Simulation summary

[r²SCAN] alpha-GaN, vacancy–arsenic complex (V_{Ga}–As_{N}), charge -3, atom: N with 3 Ga at 1.84 to 1.86 Å, 2.2 Å from the defect: QTAIM atomic charge of N in the ground state = -1.60 e, change in N Bader charge relative to the perfect crystal = 0.01 e
[r²SCAN on r²SCAN+rVV10 geometries] NH2/NH-terminated β-Si3N4(0001) with 6.0 NH2 nm⁻² and 6.0 NH nm⁻², N atom (in C6H18N3Zr; bonded to 2 H and Zr; accepting an H bond from N) of the adsorbed product of the step N-Zr(NEtMe)3* + NH3 → N-Zr(NH2)(NEtMe)2* + HNEtMe (earlier: Zr(NEtMe)4 binds at N-H and loses NEtMe as HNEtMe), 0.67 nm⁻² coverage (remark: the product may have lower forms): Q_Bader of N (ground state) = -1.42 e, atoms-in-molecules (AIM) charge on N with the core vacancy present and its charge counted = -1.26 e, core-hole-induced increase in the adsorbate's Bader electron count (overestimates CT) = 0.17